DFT results

Compound  Symmetry  Case  Functional  Remark  Result  measured
AlGaIn₃P₅  Imm2  -  AM05  -  orientationally averaged effective hole mass (harmonic average) 0.203 m₀  -
ScInN2  C2/m  -2.25% biaxial strain in the (001) plane  GGA-PBEsol  -  orientationally averaged effective hole mass (harmonic average) 0.518 m₀; strain energy 14.97 meV/atom; half-trace of the in-plane stress tensor (compression negative) -9.349 GPa  -
CdS  P63mc  -  LDA  -  orientationally averaged effective hole mass (harmonic average) 0.262 m₀  CdS (wurtzite, zincblende): hole mass 0.8 m_e (300 K)
Zn₄Te₃S  Cm  +1% strain applied along the [010] axis  GGA-PBEsol  -  orientationally averaged effective hole mass (harmonic average) 0.239 m₀; strain energy 0.486 meV/atom; uniaxial stress (+ tensile, − compressive) 0.666 GPa  -
GeSiO4  C2221  +1.2% shear strain between [010] and [100]  GGA-PBEsol  -  orientationally averaged effective hole mass (harmonic average) 2.646 m₀; strain energy 0.160 meV/atom; σ_shear 0.322 GPa  -
AlGa₃P₃As  Cm  (001) in-plane biaxial strain of +3%  GGA-PBE  -  orientationally averaged effective hole mass (harmonic average) 0.176 m₀; strain energy 16.16 meV/atom; half-trace of the in-plane stress tensor (compression negative) 3.957 GPa  -
LaBiO₃  Pmm2  -  PBE+D3(BJ)  -  orientationally averaged effective hole mass (harmonic average) 3.663 m₀  -
GeYSb₃Te₇  P3m1  -  r²SCAN  -  orientationally averaged effective hole mass (harmonic average) 0.104 m₀  -
GeSi₃O₈  C2/m  -  GGA-PBEsol  -  orientationally averaged effective hole mass (harmonic average) 1.260 m₀  -
cristobalite-type BPO₄  I4̄  +1% strain applied along the [100] axis  GGA-PBE  doubtful  orientationally averaged effective hole mass (harmonic average) 3.845 m₀  -
Se₃Cl₂  P2₁/c  -1.2% strain applied along the [100] axis  PBE+D3(BJ)  doubtful  orientationally averaged effective hole mass (harmonic average) 1.798 m₀  -
TiSi3O8  C2/m  -  r²SCAN  -  orientationally averaged effective hole mass (harmonic average) 1.444 m₀  -
Zn₃Pb₂MgSe₆  P31m  -  r²SCAN  -  orientationally averaged effective hole mass (harmonic average) 0.484 m₀  -
GaB₄P₅  Cm  (001) in-plane biaxial strain of +2.4%  LAK  -  orientationally averaged effective hole mass (harmonic average) 0.326 m₀  -
TaBiCl₈  P2  -  GGA-PBE  -  orientationally averaged effective hole mass (harmonic average) 1.787 m₀  -
SnPbO₂  P4mm  +2% strain applied along the [001] axis  GLLB-SC  -  orientationally averaged effective hole mass (harmonic average) 1.788 m₀  -